Calculated properties

PBE+D3(BJ) predicts that the point defect Fe(Ga) in GaInTe2 (P-6m2) (1 in 8) (remark: doubtful) has a net spin magnetization integrated over the cell of 3.031 μB.

GGA-PBE gives the point defect Ga(Si) in orthorhombic ZnSiN2 (Pna2_1) (12.5% Ga) (remark: doubtful: the moment doesn't fit the electron count, so bands are partly filled on this k-mesh) a net spin magnetization integrated over the cell of 0.838 μB and a largest atomic spin magnetic moment of 0.078 μB.

AM05 predicts that the point defect Hg(Al) in AlB2P3 (Cmc2_1) (1 in 12) (remark: doubtful) has a net spin magnetization integrated over the cell of 0.249 μB and a largest atomic spin magnetic moment of 0.024 μB.

PBE+D3(BJ) gives the point defect Sn(Bi) in Al3BiO6 (R3) (1 in 4) a net spin magnetization integrated over the cell of 1 μB and a largest atomic spin magnetic moment of 0.340 μB.

r²SCAN predicts that the point defect Al(Si) (site 3 of 4) in SiO2 (P1) (1 in 16) has a net spin magnetization integrated over the cell of 1 μB and a largest atomic spin magnetic moment of 0.315 μB.

AM05 gives the neutral point defect Cl(i) in rock-salt RbCl (32-atom cell) (remark: doubtful) a net spin magnetization integrated over the cell of 1 μB.

GGA-PBEsol gives the neutral point defect In(As) in GaInPAs (R3m) (28-atom cell) (remark: doubtful) a net spin magnetization integrated over the cell of 0.283 μB and a largest atomic spin magnetic moment of 0.060 μB.

LDA gives a neutral Nb vacancy in ferroelectric LiNbO3 (R3c) (40-atom cell) a net spin magnetization integrated over the cell of 5 μB and a largest atomic spin magnetic moment of 0.999 μB.